Computed values

When the GaP(001)–NbPt₂ interface is calculated with r2SCAN, the interfacial energy per unit area (γ_int) is 1.12 J m⁻². When the Si(110)–Sc₅Si₃ interface, with Li segregated at the interface is calculated with r2SCAN, the interfacial energy per unit area (γ_int) is 0.39 J m⁻². When the α-Ga₂O₃(0001)–Fe₂CuGe₂ interface is calculated with r2SCAN, the interfacial energy per unit area (γ_int) is 1.51 J m⁻². When the diamond(110)–RhSn₂ interface is calculated with r2SCAN, the interfacial energy per unit area (γ_int) is 4.18 J m⁻². We ran r2SCAN on the In₂AsP(001)–YPd₃ interface and found that its interfacial energy per unit area (γ_int) is 0.32 J m⁻². When the GaSb(001)–Hf₃Si₂ interface is calculated with r2SCAN, the interfacial energy per unit area (γ_int) is 0.58 J m⁻². We ran r2SCAN on the 6H-SiC(0001)–RhGe interface and found that its interfacial energy per unit area (γ_int) is 1.30 J m⁻². When ScAs on AlGaAs2(110) is calculated with r2SCAN, the interfacial energy per unit area (γ_int) is 0.73 J m⁻². When the diamond(111)–K interface is calculated with r2SCAN, the interfacial energy per unit area (γ_int) is 4.00 J m⁻². We ran r2SCAN on the diamond(001)–ScGa interface and found that its interfacial energy per unit area (γ_int) is 3.33 J m⁻². When the CdZnTe₂(001)–ScNi₂ interface is calculated with r2SCAN, the interfacial energy per unit area (γ_int) is 0.27 J m⁻². We ran r2SCAN on CoZn13 on diamond(001) and found that its interfacial energy per unit area (γ_int) is 4.14 J m⁻². When the SiGe(110)–Sc₃RuC₄ interface is calculated with r2SCAN, the interfacial energy per unit area (γ_int) is 0.13 J m⁻². We ran r2SCAN on the Ga₂AsP(001)–Pt₃Pb interface and found that its interfacial energy per unit area (γ_int) is -0.25 J m⁻². We ran r2SCAN on the Ge(111)–WSi₂ interface and found that its interfacial energy per unit area (γ_int) is 1.77 J m⁻². We ran r2SCAN on the Si(001)–Nb₃Ge interface and found that its interfacial energy per unit area (γ_int) is 0.59 J m⁻².